{"compound": "copper cobalt tin selenide", "space_group": "I-42m", "system": "vanadium-on-tin substitution, 1 in 4", "method": "N12", "substitution energy [eV]": 0.26}
{"compound": "AgPd3Te", "space_group": "P2_1/m", "method": "r²SCAN+SOC", "density of states within about 0.2 eV of the Fermi level [states/eV per atom]": 0.357}
{"compound": "Zn2TlCsSb2", "space_group": "P-3m1", "system": "V_Zn^×, 24-atom cell", "method": "DFT (PBEsol)", "remark": "doubtful: the moment doesn't fit the electron count, so bands are partly filled on this k-mesh", "calculated gap between filled and empty levels [eV]": 0.000}
{"compound": "Hf2VSe6", "space_group": "P-31m", "method": "r²SCAN+rVV10", "volume [Å³/atom]": 23.7}
{"compound": "In2Au3Pt", "space_group": "C2/m", "method": "DFT (PBEsol)", "lattice constant a [Å]": 13.38, "lattice constant b [Å]": 3.380, "lattice constant c [Å]": 10.54}
{"compound": "Co5Pd2Ni", "space_group": "R3m", "method": "DFT (PBEsol)", "largest spin moment on one atom [μB]": 1.796}
{"compound": "CrPd14Ag", "space_group": "P4/mmm", "system": "In substituting for Pd (site 1 of 5), 1 in 28", "method": "DFT (r2SCAN)", "density of states within about 0.4 eV of the Fermi level [states/eV per atom]": 1.137, "spin polarisation near the Fermi level [%]": 28.85, "largest spin moment on one atom [μB]": 3.466}
{"compound": "AlInSc(11-20) slab", "space_group": "P-6m2", "system": "7.0 Å film", "method": "DFT (r2SCAN)", "work function [eV]": 4.25}
{"compound": "Al2GaYN4", "space_group": "Pm", "system": "V_N^× (next to 1 Al, 2 Ga and 1 Y), 32-atom cell", "method": "hybrid DFT (HSE06)", "calculated widest gap near the Fermi level [eV]": 1.030, "calculated gap between filled and empty levels [eV]": 0.717, "net spin moment of the cell [μB]": 1, "largest spin moment on one atom [μB]": 0.060}
{"compound": "post-perovskite sodium zinc fluoride", "space_group": "Cmcm", "method": "LMBJ", "calculated widest gap near the Fermi level [eV]": 8.164, "calculated gap between filled and empty levels [eV]": 8.164}
{"compound": "In3GaSe4Te4", "space_group": "P1", "method": "HSEsol", "calculated band gap [eV]": 1.29}
{"compound": "Y8CTe3S3", "space_group": "R-3m", "system": "V_Y^× (3-fold site), 30-atom cell, from the pure elements", "method": "r²SCAN+SOC", "remark": "doubtful: it includes the strain energy of another functional's geometry", "formation energy [eV]": 1.75}
{"compound": "GaIn5As2Sb4", "space_group": "Cm", "system": "Ti_In (site 2 of 5), 1 in 15", "method": "vdW-DF", "remark": "doubtful: it includes the strain energy of another functional's geometry", "substitution energy [eV]": 0.42}
{"compound": "Ga10Cu3FeBa2", "space_group": "Cm", "method": "PET-OMat-S (machine-learned potential)", "bulk modulus [GPa]": 58}
{"compound": "portlandite (CaH2O2)", "system": "Li_i^×, 70-atom cell", "method": "hybrid DFT (HSE06)", "calculated widest gap near the Fermi level [eV]": 5.765, "calculated gap between filled and empty levels [eV]": 0.000}
{"compound": "ZrPd2Al5", "system": "(100) film, about 10 Å thick (on the ordered crystal's own axes), with In for the outermost Al", "method": "DFT (r2SCAN)", "remark": "doubtful", "density of states within about 0.2 eV of the Fermi level [states/eV per atom]": 0.388}